Computed values

[SevenNet-l3i5 (machine-learned potential)] TiMo (Cmmm), (010) surface, 13.9 Å film: surface energy per unit area = 1.85 J m-2
[PET-OMat-S (machine-learned potential)] Cr2PAs (Pmn2_1), (100) slab, 6.2 Å thin film: surface energy per unit area = 1.54 J m-2